crystal & symmetry & system & functional & remark & result \\
\hline
α-quartz SiO2(0001) with 9.7 F per nm² & - & etch step (*O)2SiF2 + CH3F(g) → (*O)SiF3 + *OCH3 (CH3F breaking the Si-O back bond), 1.44 nm² cell & HSE06-D3(BJ)//r2SCAN+rVV10 & r2SCAN+rVV10 missed its lab check on barriers & activation energy from the adsorbed state 2.99 eV; TS energy relative to isolated reactants 2.83 eV; reverse activation barrier 2.29 eV; effective activation energy Ea,eff (greatest rise from any state to any later state) 2.99 eV \\
gas-phase dissociation HfF4(PMe3)⁺ → HfF3(PMe3) + F⁺ & - & - & ωB97M-V//ωB97X-D3(BJ) & not checked against measurements & D(0 K) 15.90 eV \\
gas-phase reaction ReI(CO)5 → ReI(CO)4 + CO & - & - & a collision-limit estimate on ωB97M(2)//PBE0-D3(BJ) & not checked against measurements & maximum possible log10 k∞ at 200 °C, k∞ in s⁻¹ 2.8; maximum possible log10 k∞ at 300 °C, k∞ in s⁻¹ 5.5; maximum possible log10 k∞ at 400 °C, k∞ in s⁻¹ 7.4 \\
fragmentation of gaseous CH3CHF2⁺ to CH3CF2⁺ and a neutral H atom & - & parent molecule: 1,1-difluoroethane & ωB97M-V//ωB97X-D3(BJ) & not checked against measurements & D(0 K) 0.35 eV \\
a-InGaZnO4 at a low density of 5.53 g/cm³ & - & O atom (of those within 4 Å) whose 1s level changes most at an O vacancy holding two H (charge 0) & HSE06 ΔSCF on r2SCAN geometries & not checked against measurements; a learned potential made the glass; some sites aren't minima in HSE06; some sites include a lasting rearrangement of the glass & mean O 1s core-level binding-energy shift over 8 sites (relative to the O mean in the defect-free film) -0.35 eV; XPS binding-energy shift of O 1s from the oxygen average in the defect-free film (lowest value among 8 sites) -0.94 eV; maximum ΔEB(O 1s) over 8 sites, referenced to the mean for O in the defect-free film 0.10 eV; 1-standard-deviation spread of the O 1s XPS chemical shift over 8 sites 0.31 eV \\
a 2-atom Mo cluster on monolayer 1T-SnS2 & - & - & r2SCAN+rVV10 & this method missed its lab check; reactions weren't searched for, so a lower one may exist & energy difference E(surface bonds broken) − E(lowest intact form) -1.88 eV \\
Ru (0001), bare & - & reaction HfCl4 → HfCl3* + Cl* at a full inhibitor layer of 2,2,6,6-tetramethyl-3,5-heptanedione (enol) (bound by Hthd → C11H19O2* + ½ H2; 1.9 per nm²), 1.57 nm² cell, gas at 10 Pa & transition-state theory on rev-vdW-DF2//r2SCAN+rVV10 & not checked against measurements; a higher saddle may lie on the way; other bonds change too; the inhibitors move aside, over an unknown barrier; with estimated vibrations & log10(k_−1/s⁻¹) for the reverse step at 250 °C 4.5; log10 of the probability of reaction per gas-surface collision at 250 °C 0.0 \\
bare cubic TaN(100), distorted & - & Mo(CO)6 adsorbed, 1.54 nm² cell & transition-state theory on optB88-vdW//r2SCAN+rVV10 & not checked against measurements; a structure isn't fully relaxed; its electronic state is in doubt; the ideal slab's distortion is peculiar to this cell & activation energy for molecular desorption from the Arrhenius equation at 250 °C 3.04 eV; log10 k_des (k_des in s⁻¹) for desorption of the intact molecule at 150 °C -14.3; log10 k_des (k_des in s⁻¹) for desorption of the intact molecule at 250 °C -7.3; log10 k_des (k_des in s⁻¹) for desorption of the intact molecule at 350 °C -2.6; log10 k_des (k_des in s⁻¹) for desorption of the intact molecule at 450 °C 0.7 \\
pristine Si0.5Ge0.5(100) with tilted dimers in a p(2×2) arrangement & - & GeH4 adsorbed, 1.22 nm² cell, gas at 10 Pa & transition-state theory on HSE06-D3(BJ)//r2SCAN+rVV10 & not checked against measurements; one random arrangement of the alloy & log10(equilibrium coverage) of the molecularly adsorbed species at 250 °C, as a fraction of sites and with reactions neglected -5.4 \\
Si & Fd-3m, no. 227 & chlorine interstitial at the 90° Shockley partial, Burgers vector 1/6⟨112⟩, line along ⟨110⟩, glide plane (111), core structure: glide set, with the double-period reconstruction, one defect per 15.4 Å of line & r²SCAN & this method missed its lab check & Eb to the dislocation (q = +1, Eb > 0 attractive) 1.77 eV \\
RuAl & Pm-3m, no. 221 & shear displacement by [001] across the (110) plane, under 3% compressive strain along the plane's normal, counting the work against that constant stress & RPBE on r2SCAN geometries & not checked against measurements & unstable stacking fault energy γ_usf with relaxation only normal to the slip plane 1421 mJ/m² \\
(111) face of aluminum with one phosphorus atom incorporated substitutionally in its first atomic layer & - & - & RPBE on rescaled rev-vdW-DF2 geometries & the same calculation in rev-vdW-DF2 missed its lab check on pure metals & E_subst for P replacing Al, with μ(P) = E(PH3, gas) − (3/2)E(H2, gas) and μ(Al) = E(solid Al) per atom 0.23 eV; ΔE_seg (this site minus the equivalent site at 4.7 Å depth) -0.40 eV \\
In-Ga-Zn oxide (amorphous, 10:1:1 metal atomic ratio) & - & O atom (bonded to 2 In and 1 Ga; 2.80 Å from the defect) at interstitial H (charge -1; as a hydroxyl; nearest metals In at 2.6 Å, Ga at 2.7 Å, In at 2.7 Å, In at 3.1 Å and Zn at 3.2 Å) & r²SCAN & such values missed their lab check; a learned potential made the glass; metals trap two of the electrons, and in HSE06 such forms are almost never as stable as charge +1; includes a lasting rearrangement of the glass & NQCC C_Q for ¹⁷O 5.24 MHz; quadrupolar asymmetry parameter ηQ 0.12 \\
the reaction TiCl* → Ti* + Cl* on Si-terminated C49-TiSi2(021) (axes a < c < b) & - & - & RPBE//rev-vdW-DF2 & the surface itself rearranges & ETS − EIS, with the adsorbed reactant as initial state 1.53 eV \\
H-loss step CH2CCHC(CH2)OH* → CH2CCHC(CH2)O* + H* on the ScSi(010) slab (Sc/Si-terminated, bulk cell edges c < a < b) & - & - & optB88-vdW//rev-vdW-DF2 & the same calculation in rev-vdW-DF2 missed its lab check & ETS − EIS, with the adsorbed reactant as initial state 0.44 eV; apparent activation barrier, referenced to the gas-phase reactant -2.66 eV \\
reaction [Ag(HSO4)(H2O)3](aq) ⇌ [Ag(SO4)(H2O)3]⁻(aq) + H⁺(aq) & - & ligand, in any protonation state: sulfate & PBE0-D3(BJ)/SMD//B3LYP-D4 with no outer waters and a literature proton hydration energy & the same calculation in ωB97M-V/SMD missed its lab check; the method's mean absolute error on like measurements is 4.1 log units; a structure keeps a stray imaginary mode & acid dissociation constant (pKa) at 25 °C 3.3 \\